Calculated properties

Compound; Symmetry; Case; lab value; Method; Remark; Result
MnCu2TeO6; R3; -0.75% biaxial strain in the (0001) plane; -; PBEsol; -; volume 10 Å³/atom
La2Rh4FeBi3; P-4m2; -; -; PET-OMat-S (machine-learned potential); not the ground state; "shear modulus (Hill average) 25.99 GPa; Young's modulus (Hill average) 71.88 GPa; elastic constant C11 134.5 GPa; elastic constant C12 70.69 GPa; elastic constant C13 94.75 GPa; elastic constant C33 138.9 GPa"
In4S2Se3Te; Pm; at 1.5 gigapascals; -; PET-MAD-S 1.6+D3(BJ) (machine-learned potential); -; volume 25 Å³/atom
scheelite-type BaMoO4; -; [100] axis strained uniaxially by -1.5%; unstrained BaMoO4 (scheelite, I41/a): optical gap 4.5 eV (powder, ball-milled 5 h at 500 rpm, crystallite size 24 nm, UV-Vis absorption); r2SCAN; -; calculated band gap 4.5 eV
Zr2Nb2AlGa; I4mm; -; -; r2SCAN; -; "density of states within about 0.4 eV of the Fermi level 0.817 states/eV per atom; energy relative to the P4/nmm order 1.771 meV/atom"
VPtAl; P63/mmc; no spin; -; PBEsol; -; volume 14 Å³/atom
InZrN2; R-3m; -; -; r2SCAN; -; "density 7.710 g/cm³; mean distance to the nearest neighbour 2.319 Å"
V6Cr5Tl; Immm; -; -; PBEsol; -; lowest optical phonon at the zone centre (negative if imaginary) 109.7 cm⁻¹